{"compound": "Al4AsSbBi2", "space_group": "P2/m", "system": "under 0.5 GPa pressure", "method": "HSE06", "calculated band gap E_g [eV]": 0.00}
{"compound": "Cu3Zn", "space_group": "P-6m2", "method": "PBEsol", "in-plane ρ_0 × λ (⊥ c) [10⁻¹⁶ Ω m²]": 7.299, "ρλ product along [001] [10⁻¹⁶ Ω m²]": 7.380}
{"compound": "Sn2Pb3Se2Te3", "space_group": "R3m", "method": "PET-OMat-S (machine-learned potential)", "lowest Γ-point phonon frequency excluding acoustic modes (imaginary reported as negative) [cm-1]": 17.14}
{"compound": "MgGa2TiO6", "space_group": "R3", "system": "on the lattice of MgAl2TiO6", "method": "HSE06", "calculated smallest direct gap [eV]": 5.489}
{"compound": "In5AlP6", "space_group": "P3m1", "method": "r²SCAN+SOC", "conduction-band effective mass [mₑ]": 0.11}
{"compound": "Nb3C2", "space_group": "R3m", "system": "lattice fixed to that of Zr3C2", "method": "optB88-vdW", "DOS within ~0.2 eV of E_F [states/eV per atom]": 0.595}
{"compound": "Nb2H", "space_group": "C2/m", "method": "r2SCAN", "volume per atom [A^3/atom]": 12.8}
{"compound": "ZnGa2SeS3", "space_group": "Cm", "method": "r2SCAN", "highest zone-center phonon frequency of the computed cell [cm-1]": 352.4, "energy relative to the composition-weighted average of ZnGa2Se4 and ZnGa2S4 in their I-42m forms [meV atom⁻¹]": 4.368}